LAK gives orthorhombic CuGe2P3 (Imm2) (on the lattice of CuSi2P3) a calculated smallest direct gap of 0.353 eV. Experiment gives unstrained CuGe2P3 (E1, F-43m) an optical gap of 0.9 eV (powder, 300 K, diffuse reflection). r²SCAN predicts that CsK3H4 (I4/mmm) (+2.4% biaxial strain in the (001) plane, other dimensions held) has a calculated smallest direct gap of 3.013 eV.